ZrVSi (space group #129); phonons alone in r2SCAN, at 300 K; electron mean free path λ at 300 K (r2SCAN, with any SOC correction): 9.7 nm; resistivity due to electron-phonon scattering at 300 K: 17.81 uOhm cm
ScHf6N (space group C2/c); r2SCAN; average interband ε2 from 800 to 2500 nm: 30.1; mean absorption cross section per unit volume of a small sphere in water at wavelengths from 700 to 1350 nm: 5.0 μm² per μm³; mean absorption cross section per unit volume of a small sphere in water at wavelengths from 400 to 700 nm: 13.7 μm² per μm³
Ti4SiC2 (space group #63); phonons alone in r2SCAN, at 300 K; electron mean free path λ at 300 K (r2SCAN, with any SOC correction): 5.7 nm; resistivity due to electron-phonon scattering at 300 K: 30.49 uOhm cm
CaF2(110) slab (space group #225); r2SCAN; surface formation energy: 0.66 J/m2; vs experiment: CaF2 (Fm-3m): surface energy 0.45 J/m² (experimental)
monoclinic double perovskite Sr2InNbO6(010) slab; r2SCAN; surface formation energy: 1.28 J/m2
Nb2VC2 (space group #160); r2SCAN; net magnetization: 0.00 μ_B/atom
Ba5Bi2O2 (space group #9); HSE06; calculated minimum direct band gap: 1.46 eV
SrMnTeO6 (space group #149); r2SCAN; maximum local magnetic moment: 2.50 μ_B; magnetisation μ0M: 0.00 T; energetic preference for ferromagnetism over the lowest-lying alternative ordering: -3 meV per magnetic atom